formula  system  method  remark  bond length W-O [Å]  shortest bond length W-W [Å]  longest bond length W-W [Å]  bond length W-N (to the adsorbate) [Å]
W(110)-(2×1) with 0.5 ML of O in threefold hollow sites  surface W atom (bonded to O and 10 W, and to N of the adsorbate; 1.0 Å below the adsorbate-free surface's top heavy atom) beside the adsorbed product of the step SiH3(NiPr2) → SiH3* + NiPr2*, 0.88 nm⁻² coverage  r²SCAN+rVV10  the product may have lower forms  2.06  2.58  3.32  2.22